Computed values

Compound	Symmetry	Case	Functional	Remark	Result
Pt17La27Ge	P1	-	DFT-r2SCAN	-	ρ 9.38 g cm⁻³; E_hull (compound itself excluded from the hull) 20 meV atom⁻¹; cohesive energy per atom 5.63 eV/atom; electronic density of states at the Fermi level N(EF) 0.91 per eV per atom
PdNiP (11-21)	P-62m	-	RPBE	-	energy of oxygen adsorption with the revised Perdew–Burke–Ernzerhof (RPBE) functional 0.48 eV; energy of nitrogen adsorption with the revised Perdew–Burke–Ernzerhof (RPBE) functional 0.97 eV; difference in energy of adsorption (N minus O) at the GGA-RPBE level 0.489 eV
BaGe6	Cmcm	-	DFT-r2SCAN	-	formation energy per atom -0.18 eV/atom
Ga13Fe4 (100)	C2/m	-	DFT-r2SCAN	-	work function φ 4.27 eV
Ni2Si	Pnma	(210) surface	the study of adsorption in HSE06+D4 (starting from r2SCAN's structures)	-	carbon adsorption energy E_ads at the HSE06-D4 level 2.89 eV; CH3 adsorption energy (HSE06+D4) 0.36 eV; HSE06+D4 adsorption energy difference ΔE_C* − ΔE_CH3* 2.53 eV
RbZn4B3O9	P2/c	-	DFT-HSE06	-	calculated energy band gap 4.77 eV
Sc15Bi16TlO48	R3	-	DFT-r2SCAN	-	magnetic moment 0.00 μB/atom
Cu2MgCa2	C2/c	-	RPBE	−2.53 eV on another face	energy of sulfur adsorption with the revised Perdew–Burke–Ernzerhof (RPBE) functional -2.26 eV